compound, symmetry, theory, magnetic moment [μB/atom]
trigonal ScZrW3C5, "P3m1, no. 156", DFT-r2SCAN, 0.00
orthorhombic Pd6PtAu2Cd9, "Cmmm, no. 65", DFT-r2SCAN, 0.00